With r2SCAN molecular dynamics, we obtain for the recoil ejection of Si from the surface of bare Si(100), with buckled dimers (p(2×2)) (kick along the outward normal to the Si atom, which has 3 Si-Si bonds to the surface and is outermost, 1.18 nm² cell at 0 K, one trajectory after a recoil of 8.431 eV) a potential energy gained by the system at time 7.19 fs of 0.77 eV, a potential energy gained by the system at time 15.01 fs of 2.44 eV, a potential energy gained by the system at time 22.51 fs of 3.86 eV, a potential energy gained by the system at time 33.24 fs of 5.04 eV, a potential energy gained by the system at time 45.96 fs of 5.69 eV and a potential energy gained by the system at time 60.44 fs of 6.04 eV.

With r2SCAN molecular dynamics, we obtain for one impact of a neutral 8 eV He atom on W(100) without adsorbates (normal incidence, impact parameters 1.65 and 1.80 Å to two top-layer W atoms, slab at 0 K, depth measured from the topmost host atom, positive inward) (remark: one trajectory, not a mean) a potential energy gained by the system at time 22.4 fs of 7.49 eV, a potential energy gained by the system at time 28.7 fs of 3.51 eV, a potential energy gained by the system at time 33 fs of 1.66 eV, a potential energy gained by the system at time 36.7 fs of 0.81 eV, a potential energy gained by the system at time 43.8 fs of 0.35 eV and a potential energy gained by the system at time 47.3 fs of 0.35 eV.